Calculated properties

Cr4MoW3N8 (space group P-3m1, #164) by DFT-r2SCAN (remark: doubtful: the cell and its end members may not have kept one structure) => energy of mixing ΔE_mix (reference states: CrMoN2 and CrWN2, both in space group P-3m1) -1.862 meV atom⁻¹